Calculated properties

With revTPSS, we obtain for MnFe3 (Pm-3m) an atomic volume of 11.9 Å3/atom.